According to r2SCAN+U and HSE06, BaMnIrO6 in P312, trigonal (remark: signs depend on the cell's orientation) has a piezoelectric strain coefficient (d14) of -5.0 pC/N and a piezoelectric strain coefficient (d22) of -0.2 pC/N.